{"formula": "Nb₂SnSiAs₂", "sg": "P2₁/m", "case": "m/n superlattice, m = 2, n = 2", "xc": "r2SCAN", "Sn–neighbour distance averaged over the 8 closest atoms [Å]": 2.771, "Si–neighbour distance averaged over the 8 closest atoms [Å]": 2.647}